MgCdZnSe3 (010) (Imm2), 8.3 Å thick by HSE06 hybrid DFT -> calculated VBM–CBM gap 2.8 eV